Measurements on B6P (R-3m) find a formation enthalpy of -0.19204 eV/atom (298 K, from white phosphorus; uncertainty up to 25 kcal/mol; assumed Debye temperature used, vapour equilibrium). HSE predicts that boron subphosphide [R3̄m] has a formation energy of -0.33 eV per atom.

HSEsol gives Cd₁₆Hg₈Mg₇SrSe₃₂ [P4̄2m] a formation energy of -0.80 eV per atom.

r²SCAN+rVV10 predicts that HZO [P2₁/c] has a formation energy of -3.77 eV per atom.

r²SCANh predicts that GaBi₆La₁₇O₃₆ [P1] has a formation energy of -2.98 eV per atom.

r²SCANh gives ZnCd₅O₆ [C2/m] a formation energy of -1.27 eV per atom.

r²SCAN gives ScRbO₂ [R3̄m] a formation energy of -2.93 eV per atom.

r²SCAN+rVV10 gives Zn₃Cs₂S₄ [Ibam] a formation energy of -1.19 eV per atom.

r²SCAN predicts that Ni₃₁FeMo₁₆ [Fmm2] (non-spin-polarized) has a formation energy of -0.02 eV per atom.

r²SCAN gives NiMg₂₄B₈N₂₄ [P3m1] (non-spin-polarized) a formation energy of -0.96 eV per atom.

r²SCAN gives AlTa₃C [Cmcm] a formation energy of -0.52 eV per atom.

r²SCANh gives CdTm₈Pb₁₅Sb₈O₄₈ [P1] a formation energy of -2.09 eV per atom.

r²SCAN predicts that Al₁₂Sc₁₁AcN₂₄ [Pm] has a formation energy of -1.65 eV per atom.

r²SCAN predicts that GaRh₃Mg₃ [Cmmm] has a formation energy of -0.57 eV per atom.

r²SCAN+D4 predicts that SbTe2Se6 [C2/m] has a formation energy of -0.05 eV per atom.

HSE predicts that BaLa7Y24O48 [P-1] has a formation energy of -3.58 eV per atom.

Measurements on UAl4 (Imma) find a formation enthalpy of -0.269 eV/atom (298 K). r²SCAN predicts that uranium tetraaluminide [Imma] has a formation energy of -0.23 eV per atom.

r²SCAN+rVV10 predicts that IrPtTe₃ [R3̄m] has a formation energy of -0.33 eV per atom.

r²SCAN gives Ti₂Ca₂BaO₇ [I4/mmm] a formation energy of -3.37 eV per atom.

r²SCAN+rVV10 predicts that (H3O)MgZr2(HSO4)(SO4)5·3H2O [P1] has a formation energy of -1.70 eV per atom.

r²SCAN predicts that IrMnSi [Pnma] has a formation energy of -0.71 eV per atom.

B3LYP predicts that wolframite indium tantalate [P2/c] has a formation energy of -2.58 eV per atom.

r²SCAN gives Ti7Co3 [P63mc] a formation energy of -0.13 eV per atom.

GGA-PBEsol gives Sn₂CuCoZr₂ [P4̄m2] a formation energy of -0.56 eV per atom.

r²SCAN+rVV10 predicts that GaZn₂NaSe₄ [I4̄2m] has a formation energy of -0.86 eV per atom.